First-principles data

hybrid DFT (HSE06) gives As_O in monoclinic hafnium dioxide (space group P21/c, No. 14) (oxygen site having 3 hafnium neighbours, mean distance 2.08 Å, excess of spin-up over spin-down worth 0 μB at charge +3 and 1 μB at charge +2, charge +3 relaxed to a metastable form) (remark: it has rearranged away from the named sites; one charge is never the lowest (negative U); such energies were too low in their lab check) a vertical emission energy for radiative capture of an electron by the defect in charge state +3 of 1.30 eV and a vertical optical ionization energy, electron to the conduction band, initial charge state +2 of 4.54 eV.